Computed values

compound  symmetry  case  theory  remark  result
tetragonal ZrO2 (P42/nmc) whose cation sites are 12.5% Gd and 6.25% Si and whose O sites are 3.12% vacant for charge compensation  -  zero stress, one Zr26Gd4Si2O62 special quasirandom structure (SQS)  DFT-LDA  the same calculation in r2SCAN+rVV10 missed its lab check; the tetragonal cell is distorted, and is tetragonal only on average  mean static permittivity (at fixed strain) 30.6; lowest principal static permittivity (at fixed strain) 26.0; middle principal static permittivity (at fixed strain) 32.7; highest principal static permittivity (at fixed strain) 33.2
SiC  F-43m, cubic  90° Shockley partial dislocation, Burgers vector 1/6⟨112⟩, line along ⟨110⟩, glide plane (111), core structure: glide set, with the single-period reconstruction, dipole array with cores 15 Å apart  HSE06 on r2SCAN geometries  not checked against measurements  line energy (core, elastic and stacking fault parts, mean of the C and Si cores) 1.397 eV/Å
gas-phase reaction CHCl3 → CCl3 + H  -  -  a collision-limit estimate on ωB97M(2)//PBE0-D3(BJ)  not checked against measurements  log10 of an upper bound on the high-pressure rate constant in s⁻¹ (200 °C) -26.2; log10 of an upper bound on the high-pressure rate constant in s⁻¹ (300 °C) -18.7; log10 of an upper bound on the high-pressure rate constant in s⁻¹ (400 °C) -13.3
HfO2 in the polar orthorhombic Pca2₁ phase with Al on 12.5% of the cation sublattice, layered by filling adjacent cation planes ⊥ b in turn, and charge-compensating vacancies on 3.12% of O sites  -  stress-free Hf28Al4O62 supercell, uniform polarization switching with interchange of the polar and nonpolar layers  GGA-PBEsol  not checked against measurements; includes an atom's hop to another site  energy of the reversed state relative to the start, with the dopants left in place -0.1 meV per formula unit; spontaneous polarization (half the charge switched along c) 52.8 μC/cm²
missing O atom near the interface of SiO2 with 4H-SiC(1-100)  -  at a depth of 3.2 Å in amorphous SiO2 from interface 2, 2-fold coordinated by Si  HSE  one site in one model; a metastable level; not converged with the cell's size; this method missed its lab check  transition level above valence band of 4H-SiC (+2/+1) 0.72 eV; transition level below conduction band of 4H-SiC (+2/+1) 2.41 eV; transition level above valence band of amorphous SiO2 (+2/+1) 3.14 eV; transition level below conduction band of amorphous SiO2 (+2/+1) 4.34 eV
amorphous indium gallium oxide with an atomic In:Ga ratio of 3:1  -  In atom (bonded to 6 O; 3.79 Å from the defect) at interstitial H (charge +1; as a hydroxyl; nearest metals In at 2.4 Å, Ga at 2.7 Å, In at 2.7 Å, In at 2.8 Å and In at 2.9 Å)  HSE06 on r2SCAN geometries  such values missed their lab check, which had only other elements; a learned potential made the glass  quadrupole coupling C_Q of ¹¹⁵In 159 MHz
gas-phase reaction between TiF4 and SiF2 yielding the insertion product Ti(SiF3)F3  -  -  ωB97M-V on a saddle from the learned potential OrbMol-v2  not checked against measurements; DFT didn't confirm this saddle  transition-state electronic energy relative to the separated reactants (singlet path) 8.4 kJ/mol
aqueous oxidation of the Si-Si bond of SiH2(OH)-SiH2BH3⁻ (a cluster model of boron-doped silicon) by HO2⁻  -  multistep oxidation in 1 M etchant with 3 extra explicit solvent waters  r2SCAN-D4/SMD//B3LYP-D4  this method missed its lab check; the change with temperature is unreliable; continuum solvation is poor at so high a charge  log10 of the Eyring rate per bond in s⁻¹ (80 °C, 1 mol/L of etchant) 6.8
a Ga vacancy with added 2 H near the interface of amorphous SiO2 on amorphous InGaZnO4 (model 2)  -  2.4 Å into the amorphous InGaZnO4 from interface 1  HISS  one site in one model; includes a wider rearrangement of the stack; not checked against measurements  binding energy (positive if bound) relative to 2 free H atoms (Fermi level at the VBM of amorphous InGaZnO4) 11.56 eV
model native oxide of Cu: Cu2O(100), bridging OH coverage 5.6 per nm²  -  reaction Mo(CO)6 → Mo(CO)5* + CO, 1.43 nm² periodic slab model  optB88-vdW//r2SCAN+rVV10  not checked against measurements  reaction energy (from the separated reactants to the adsorbed products) 0.01 eV; reaction energy (from the separated reactants to the separated products) 0.20 eV; desorption energy of the gaseous product 0.19 eV
bare, unpassivated (100) TiN  -  N atom (bonded to H and 2 C) of intact adsorbed imidazole, at a coverage of 0.86/nm²  r2SCAN on r2SCAN+rVV10 geometries  the hole is probably overscreened in this small cell; a charge-transfer final state, so the main line may lie higher  Bader charge of N (with the core hole, counting its charge) -1.26 e; adsorbate's gain of Bader electrons with the core hole (which overstates the charge transfer) 1.04
wurtzite GaN  P63mc  vacancy of Ga, charge 0, spin 3/2, about C3v symmetry, nucleus: Ga with 4 N at 1.95 to 1.96 Å, 3.56 Å from the atom with the most spin, mean of 3 alike  HSE  the isotropic part lacks core polarization  principal ⁶⁹Ga hyperfine value (smallest in size) -2.04 MHz; principal ⁶⁹Ga hyperfine value (middle in size) -2.49 MHz; principal ⁶⁹Ga hyperfine value (largest in size) -2.59 MHz